Calculated properties

LAK ΔSCF on r²SCAN geometries run on a-InGaZnO4 obtained at a quenching rate of 3 K ps⁻¹, O atom (neighbours Ga at 1.83 Å (which has 4 O), Ga at 1.84 Å (4 O), In at 2.25 Å (6 O); 2.84 Å from the defect) at interstitial H (charge -1; as H on metal; nearest metals In at 1.7 Å, Zn at 2.5 Å, Ga at 2.7 Å, Ga at 2.7 Å and Ga at 3.6 Å) (remark: not checked against measurements; a learned potential made the glass; usually not the lowest form at this charge; includes a lasting rearrangement of the glass; without the cell's charged background, about 0.2 eV higher per unit of positive charge) finished: ΔE_B(O 1s) with respect to the pristine-film O average = -0.62 eV
r²SCAN ΔSCF on HSE06 geometries run on relaxed-Si0.75Ge0.25(001)/SiO2 heterostructure, O atom (bonded to 2 Si at 1.61 to 1.62 Å with an angle of 158°; 0.2 Å into the Si0.75Ge0.25 from the interface) in a stack (remark: atoms' shifts narrowly missed their lab check; one small model of the interface; the alloy is an ordered stand-in; includes this model's interface dipole) finished: oxygen 1s binding energy minus its average over the interior of the amorphous SiO2 layer = -1.37 eV
HSE06 ΔSCF on r²SCAN geometries run on ZrSiO4 in I41/amd, vacancy of O next to a vacancy of O, charge 0, atom: O with 1 Si at 1.64 Å and 2 Zr at 2.14 to 2.21 Å, 2.4 Å from the defect (remark: such values missed their lab check) finished: binding-energy shift of the O 1s photoemission peak from its position in the defect-free material = 0.11 eV
LAK ΔSCF on r²SCAN geometries run on amorphous multicomponent oxide with In, Ga and Zn cations in a mole ratio of 10:1:1, O atom (of a hydroxyl; neighbours In at 2.29 Å (which has 6 O), In at 2.34 Å (6 O), In at 2.43 Å (6 O); H at 0.974 Å; 0.97 Å from the defect) at interstitial H (charge +1; as a hydroxyl; nearest metals In at 2.6 Å, In at 2.7 Å, In at 2.7 Å, Ga at 2.9 Å and In at 3.0 Å) (remark: a learned potential made the glass; without the cell's charged background, about 0.2 eV higher per unit of positive charge) finished: ΔE_B(O 1s) with respect to the pristine-film O average = 1.85 eV
PBEsol ΔSCF on r²SCAN+rVV10 geometries run on p(2×1)-O/Mo(110) (0.5 ML, threefold hollow), O atom (in C5MoO5; bonded to C; 3.4 Å above the adsorbate-free surface's top heavy atom) of reacted Mo(CO)6 (split into C5MoO5 (on Mo and O) and CO (on Mo)), adsorption density 0.89 nm⁻² (remark: not checked against measurements; other products may be lower) finished: O 1s XPS chemical shift (work function of the adsorbate-free surface added) from O bound to C in gas-phase molybdenum hexacarbonyl = -2.01 eV
PBEsol ΔSCF on HSE06 geometries run on HfO2/SiO2 on Si(001) (model 2), O atom (bonded to 2 Si at 1.62 to 1.70 Å with an angle of 129°; 3.3 Å from the defect's centre; 1.1 Å into the amorphous SiO2 from the Si/SiO2 interface at the channel's lower face) at a Si dangling bond (backed by three Si) (charge -1; 0.3 Å into the Si from the Si/SiO2 interface at the channel's lower face) in a stack (remark: atoms' shifts narrowly missed their lab check; one small model of the interface) finished: O 1s BE shift vs. the same atom without the defect = -0.48 eV, initial-state O 1s binding energy shift relative to the same atom in the defect-free structure = -0.48 eV, contribution of final-state screening to the oxygen 1s XPS shift compared with the same atom without the defect = 0.00 eV
r²SCAN ΔSCF on r²SCAN+rVV10 geometries run on bare RuAl(110) surface, O atom (bonded to H and Si, and to Ru of the surface) of intact adsorbed SiMe3(OH), adsorption density 1.00 nm⁻² (remark: not checked against measurements) finished: core-level O 1s binding-energy shift (relative to O bonded to H and Si in gaseous SiMe3(OH), after adding the adsorbate-free surface's work function) = -0.69 eV, initial-state part of the O 1s shift (relative to O bonded to H and Si in gaseous SiMe3(OH), after adding the adsorbate-free surface's work function) = 2.09 eV, final-state (screening) part of the O 1s shift (relative to O bonded to H and Si in gaseous SiMe3(OH), after adding the adsorbate-free surface's work function) = -2.78 eV
HSE06 ΔSCF on r²SCAN+rVV10 geometries run on a-HfO2 with OH coverage of 6.7 nm⁻², O atom (bonded to H and C; donating an H bond to O) of intact adsorbed acetylacetone (enol), adsorption density 0.84 nm⁻² (remark: not checked against measurements; one small patch, and a learned potential made the glass) finished: core-level O 1s binding-energy shift (relative to O bonded to H and C in gaseous Hacac) = -0.08 eV
r²SCAN ΔSCF run on rutile germanium(IV) oxide, Va_O–Va_O, charge +2, atom: O with 3 Ge at 1.76 to 1.87 Å, 3.9 Å from the defect (remark: such values missed their lab check) finished: binding-energy shift of the O 1s photoemission peak from its position in the defect-free material = 1.15 eV, initial-state contribution to the O 1s core-level shift relative to the perfect crystal = 0.95 eV, core-hole screening component of the oxygen 1s XPS chemical shift vs. the defect-free crystal = 0.20 eV
PBEsol ΔSCF on r²SCAN+rVV10 geometries run on clean (010) surface of β-Ga2O3, O atom (in C5H7O2; bonded to C, and to Ga of the surface; one of 2 alike) of reacted acetylacetone (enol) (split into C5H7O2 (on Ga) and H (on O)), adsorption density 0.73 nm⁻² (remark: not checked against measurements; the surface is metastable, as it has a lower form; other products may be lower) finished: O 1s core-electron binding energy (CEBE) shift referenced to O attached to C in an isolated Hacac molecule = 1.00 eV
HSE06 ΔSCF on r²SCAN+rVV10 geometries run on amorphous Si3N4 (NH2: 4.3 nm⁻², NH: 4.3 nm⁻²), O atom (in CO2; bonded to C, and to Si of the surface) of reacted CO2 (turned into CH2NO2 (with NH2 from the slab, on Si)), adsorption density 0.86 nm⁻² (remark: not checked against measurements; one small patch, and a learned potential made the glass; the surface is metastable, as it has a lower form; other products may be lower) finished: ΔBE(O 1s) vs. O bonded to C in CO2(g) = -4.37 eV
r²SCAN ΔSCF run on alpha-aluminum(III) oxide, In_Al center, charge 0, atom: O with 3 Al at 1.82 to 1.97 Å and 1 In at 2.02 Å, 2.0 Å from the defect (remark: such values missed their lab check) finished: binding-energy shift of the O 1s photoemission peak from its position in the defect-free material = -0.02 eV, initial-state contribution to the O 1s core-level shift relative to the perfect crystal = 0.15 eV, core-hole screening component of the oxygen 1s XPS chemical shift vs. the defect-free crystal = -0.17 eV
HSE06 ΔSCF run on atomistic model 4 of SiO2 on the (001) surface of silicon, O atom (bonded to 2 Si at 1.64 Å with an angle of 130°; 3.6 Å from the defect's centre; 1.2 Å into the amorphous SiO2 from the interface) at a Si dangling bond (backed by three Si, a model of the Pb1 centre) (charge 0; spin moment 1 μB; 0.8 Å into the Si from the interface) in a stack (remark: atoms' shifts narrowly missed their lab check; one small model of the interface; the mean of any spin-split line) finished: O 1s BE shift vs. the same atom without the defect = -0.02 eV
PBEsol ΔSCF on r²SCAN+rVV10 geometries run on dehydrated amorphous SiO2 surface exposing strained silicon atoms and bearing 1.4 free OH groups per square nanometer, O atom (in CO; bonded to C) of reacted CO (inserted into a surface Si-O bond), adsorption density 0.69 nm⁻² (remark: not checked against measurements; one small patch, and a learned potential made the glass; the surface is metastable, as it has a lower form; other products may be lower) finished: ΔBE(O 1s) vs. O bonded to C in CO(g) = -4.62 eV
HSE06 ΔSCF on r²SCAN geometries run on 2H-MoS2 in P63/mmc, O on S's site next to a vacancy of Mo, 2H polytype, at the measured lattice, charge -2, atom: O with 2 Mo at 1.91 to 2.00 Å, part of the defect (remark: such values missed their lab check) finished: O 1s core-level binding energy shift relative to substitutional O on the S site in charge state 0 = -1.97 eV
PBEsol ΔSCF on HSE06 geometries run on Hf0.5Zr0.5O2/SiO2 on Si(001), O atom (bonded to 2 Si at 1.65 to 1.66 Å with an angle of 145°; 1.7 Å from the defect's centre; 0.1 Å into the Si from the Si/SiO2 interface at the channel's upper face) at a Si dangling bond (backed by two Si and one O) (charge 0; spin moment 1 μB; 0.6 Å into the Si from the Si/SiO2 interface at the channel's upper face) in a stack (remark: atoms' shifts narrowly missed their lab check; one small model of the interface; the mean of any spin-split line; includes this model's interface dipole) finished: O 1s core-electron binding energy (CEBE) minus its mean inside the amorphous SiO2 on the channel's top face without the defect = -1.12 eV
HSE06 ΔSCF on r²SCAN+rVV10 geometries run on bare Si(100), with buckled dimers (p(2×2)), O atom (in CHO2; bonded to C, and to Si of the surface) of reacted HCOOH (split into CHO2 (on Si) and H (on Si)), coverage 0.85 per nm² (remark: not checked against measurements; other products may be lower) finished: ΔBE(O 1s) vs. O bonded to C in HCOOH(g) = -1.22 eV
HSE06 ΔSCF on r²SCAN geometries run on amorphous multicomponent oxide with In, Ga and Zn cations in a mole ratio of 2:1:1, O atom (of a hydroxyl; neighbours Ga at 1.87 Å (which has 4 O), Ga at 1.92 Å (5 O); H at 1.004 Å; 1.0 Å from the defect) at an O vacancy holding two H (charge +2; as one H on metal and a hydroxyl; the missing O was bonded to 2 Ga and 1 Zn; nearest metals Ga at 1.8 Å, Ga at 1.9 Å, Zn at 2.1 Å, Ga at 2.5 Å and Ga at 3.7 Å) (remark: a learned potential made the glass; without the cell's charged background, about 0.2 eV higher per unit of positive charge) finished: ΔE_B(O 1s) with respect to the pristine-film O average = 1.96 eV
r²SCAN ΔSCF on r²SCAN+rVV10 geometries run on hydroxyl-terminated wurtzite ZnO(0001) with bridging OH at a surface density of 5.6 nm⁻², O atom (in C2H5O3Zn; bonded to O and C) of the adsorbed product of the step O-ZnEt* + O3 → O-Zn(CH2CH2-OOOH)* (earlier: ZnEt2 binds at O-H and loses Et as C2H6), adsorption density 0.92 nm⁻² (remark: not checked against measurements; the slab has an unscreened polarization field; the product may have lower forms; less sure, as electrons probably drifted into a level that the hole pulls down) finished: O 1s core-electron binding energy shift (ΔCEBE) relative to O bound to O in an isolated O3 molecule = -4.74 eV, screening contribution to the O 1s binding energy shift vs. O bonded to O in gaseous O3 = -2.48 eV
r²SCAN ΔSCF on HSE06 geometries run on Al2O3 film on the In0.5Ga0.5As(110) substrate, O atom (bonded to 2 Al at 1.66 to 1.68 Å with an angle of 137°; 3.0 Å into the amorphous Al2O3 from the interface) in a stack (remark: atoms' shifts narrowly missed their lab check; one small model of the interface; the alloy is an ordered stand-in) finished: oxygen 1s binding energy minus its average over the interior of the amorphous Al2O3 layer = -1.92 eV
LAK ΔSCF on r²SCAN geometries run on amorphous In-Ga-Zn oxide (In:Ga:Zn = 5:1:3), O atom (neighbours In at 1.99 Å (which has 5 O), In at 2.04 Å (6 O), In at 2.11 Å (6 O)), defect-free, quenched sample 4 (remark: not checked against measurements; a learned potential made the glass) finished: ΔE_B(O 1s) with respect to the pristine-film O average = -0.25 eV
r²SCAN ΔSCF on HSE06 geometries run on all-amorphous HfO2-on-Al2O3 stack, O atom (bonded to 1 Al at 1.80 Å and 2 Hf at 2.00 to 2.28 Å; 4.4 Å from the defect's centre; 1.4 Å into the amorphous HfO2 from the interface) at an O vacancy (charge +2; 1.0 Å into the amorphous Al2O3 from the interface) in a stack (remark: atoms' shifts narrowly missed their lab check; one small model of the interface; includes a wider rearrangement of the stack) finished: O 1s binding energy shift relative to the average inside the defect-free amorphous HfO2 = 0.49 eV
LAK ΔSCF on r²SCAN geometries run on a-SiO2 between two Mo(110) contacts (1.8 extra O/nm²), O atom (bonded to 2 Si at 1.62 Å with an angle of 139°; 4.4 Å into the amorphous SiO2 from the electrode's outer plane) in a stack (remark: atoms' shifts narrowly missed their lab check; one small model of the interface; the stack has a lower, rebuilt form; the shift's zero is unsure by a few tenths of an eV) finished: O 1s core-electron binding energy shift (ΔCEBE), zeroed at the mean for amorphous SiO2 lying 3 to 5.5 Å from the metal = 0.45 eV
HSE06 ΔSCF on r²SCAN geometries run on cubic yttrium sesquioxide, Ge_Y center, charge +1, on the Y site with 6 O at 2.25 to 2.33 Å, atom: O with 3 Y at 2.16 to 2.18 Å and 1 Ge at 2.79 Å, 2.8 Å from the defect (remark: such values missed their lab check) finished: binding-energy shift of the O 1s photoemission peak from its position in the defect-free material = -0.26 eV